DFT results

keatite (SiO2) (space group P4_32_12, no. 96), (001) slab, thickness t = 9.1 Å by PBEsol → CBM depth below vacuum 4.7 eV [expt.: SiO2 (phase not stated): electron affinity = 0.9 eV]
LiOH, neutral H vacancy (V_{H}) in a sheet, simulation box of 24 atoms by WC (remark: doubtful) → CBM depth below vacuum 4.5 eV
alpha-GeTe (space group R3m), (11-20) surface, 10.4 Å film by LDA → CBM depth below vacuum 4.5 eV [expt.: GeTe (R3m): electron affinity = 4.2 eV (2e+20 carriers per cm³, from Al-Al2O3-GeTe junction, tunnelling)]
Cs3HF2(001) (space group Immm, no. 71), thickness t = 6.4 Å by PBEsol+D3(BJ) → CBM depth below vacuum 0.8 eV